| compound | case | method | remark | change in the electron barrier on polarization switching (pointing away from the electrode minus toward it) [eV] | effective screening length [Å] |
|---|---|---|---|---|---|
| shorted metal-ferroelectric-metal structure of Pca2_1 Hf₀.₅Zr₀.₅O₂(001) with Mo(110) as top and bottom electrodes | 8 cation planes thick, ordered alloy, bcc Mo strained to fit the film, single domain, polarization counted from cubic fluorite, with Ge in place of all the outermost cations at its top interface, at the top electrode | r2SCAN+rVV10 | this method missed its lab check; an interface reacted; includes any change in the interface's bonding | 1.68 | 0.173 |